Calculated properties

Crystal	Symmetry	System	Functional	Remark	Result
VPd5	Cmmm, No. 65	-	HISS	-	calculated VBM–CBM gap 0.00 eV
KLaTa2O6	Fm-3m, No. 225	-	DFT (r2SCAN)	-	D(E) averaged from about 0.4 eV below to about 0.4 eV above E_F 0.263 states/eV per atom
Nb2CrPt9	P4/mmm, No. 123	neutral niobium vacancy (VNb), 24-atom cell, from the pure elements	optPBE-vdW	doubtful: it includes the strain energy of another functional's geometry	E_f 2.14 eV
TaIr2Ga	-	slab model of the (100) surface, about 8 Å thick ({110} on the underlying tetragonal axes), with In for the outermost Ga	DFT (r2SCAN)	doubtful	D(E) averaged from about 0.2 eV below to about 0.2 eV above E_F 0.569 states/eV per atom